{"formula": "ZnPbF6", "sg": "R-3, No. 148", "xc": "QSGW", "theoretical energy gap [eV]": 7.70}